DFT results

[PBE+U] K2BaV4O12 in I-4: atomic volume = 18.7 Å^3/atom